First-principles data

Task: estimate the SevenNet-0 (machine-learned potential) result for thortveitite-type manganous pyrophosphate (C2/m) ((100) in-plane biaxial strain of +1%, no out-of-plane cell relaxation).
Answer: energy relative to the unstrained cell 1.776 meV/atom and mean in-plane stress, positive in tension 2.337 GPa